Calculated properties

Y4SiAsSe2 in P2/m, #10; r2SCAN; hyperbolic window width 0.00 eV; interband ε_2 averaged over 800–2500 nm 1.9
FrAuSn2 in Cmcm; r2SCAN; avg. Bader vol. (Fr) 43.1 Å3; avg. Bader vol. (Au) 28.9 Å3; avg. Bader vol. (Sn) 32.5 Å3
Sc2AuZn3 in Pmm2; r2SCAN; L* 77; CIE a* 4; CIE b* 7; C* value in CIELAB color space 8
yttrium ultraphosphate in C2/c, #15; r2SCAN; computed minimum direct band gap 6.36 eV
HfNi2Rh in P4/mmm, #123; r2SCAN; nearest-neighbour bond length d(Hf–Rh) 2.65 angstrom; smallest nickel–nickel separation d_min 2.65 angstrom
Sc2MoGa5 in I4mm, #107; r2SCAN; real relative permittivity (n² − k²) at 633 nm 7.8; imaginary part of the relative permittivity at 633 nm 23
RbCu3Sc2S5 in Cmcm, #63; r2SCAN; m_e* (DOS) 3.4 m0; effective conduction band density of states (300 K) 1.6e+20 cm⁻³; gap to the next-higher conduction band 0.00 eV; hole effective mass m_h* 0.74 m0; hole DOS effective mass 0.89 m0; N_v at room temperature 2.1e+19 cm⁻³
Hf3Co2In3 in P-62m, #189; r2SCAN; 5p-projected electron count per In site in the occupied bands 2.3; In 5p-band center vs. E_F (occupied states) -3.13 eV
Sr2IrZn3Ga4 in P-4m2, #115; r2SCAN; C_abs/V of a small sphere in water (400–700 nm) 21 μm²/μm³; C_abs/V of a small sphere in water (700–1350 nm) 4.4 μm²/μm³
HgInSCl in R3m, #160; r2SCAN+rVV10 shifted to the HSE06 gap; static refractive index n(0) 2.44; clamped-ion dielectric permittivity ε(∞) 5.96; RI at 589 nm 2.83; zero-frequency electronic birefringence Δn(0) 0.067; Δn(589 nm) 0.113; absorption threshold for vertical transitions at α = 1 μm⁻¹ 1.93 eV
EuSnF7 in P21, #4; r2SCAN; Bader partial charge averaged over Eu sites 2.39 e; Bader partial charge averaged over Sn sites 2.88 e; Bader partial charge averaged over F sites -0.75 e
Mg8Rh2Ag in Cmmm, #65; r2SCAN; L* 80; CIE a* 2; CIE b* -1; C* value in CIELAB color space 2
Zr3RhPt2ZnAl2 in Amm2, #38; r2SCAN; absorptive part of the interband relative permittivity at 0.5 eV 60; absorptive part of the interband relative permittivity at 0.75 eV 40; absorptive part of the interband relative permittivity at 1 eV 20; absorptive part of the interband relative permittivity at 1.25 eV 17; absorptive part of the interband relative permittivity at 1.5 eV 21; absorptive part of the interband relative permittivity at 2 eV 27
La5AgSn3 in P63/mcm, #193; r2SCAN; bare plasma frequency ω_pl 1.80 eV; Fermi velocity v_F (rms) 2.80 ×10⁵ m/s; ρ_0λ product 45.8 ×10⁻¹⁶ Ω m²; lowest plasma frequency ω_p 1.20 eV; maximum plasma energy ħω_p 2.61 eV; ρλ along the most favorable axis 22.2 ×10⁻¹⁶ Ω m²
Y2Hf2N3 in C2/m, #12; r2SCAN; real relative permittivity (n² − k²) at 633 nm -1.7; imaginary part of the relative permittivity at 633 nm 9.8
La2PdRhO6 in C2/m, #12; HSE06; magnitude of the largest Rh magnetic moment within atomic spheres 0.57 Bohr magnetons